Simulation summary

Compound	Space group	Functional	Gap slope with pressure [meV/GPa]	Calculated gap slope with log volume [eV]	Calculated least direct gap slope with log volume [eV]	Hydrostatic bulk modulus [GPa]
LuInO3	Pnma	r²SCAN	41.2	-6.46	-6.46	157
ScInO3	Pnma	r²SCAN	42.9	-6.82	-6.82	159